When V_N (q = 0) (site 3 of 4) in HfZr6N7 [C2/m] (28-site supercell) is calculated with r²SCAN+D3(BJ), the mean density of states in a window of roughly ±0.4 eV centred on E_F is 0.317 states/eV per atom. We ran GGA-PBEsol on a neutral Te-on-Sn antisite in SrSn2Te3 [P-3m1] (24-atom cell, from the pure elements) and found that its E_form is 1.89 eV. When Pd8AuIn2(0 0 1) [Immm] (t_film = 6.0 Å) is calculated with r²SCAN+SOC, the calculated VBM–CBM gap is 0.00 eV. When the (110) surface of Sr2Zr3O8 [C2/m] (16.9 Å film) is calculated with LDA, the ionization potential is 5.56 eV.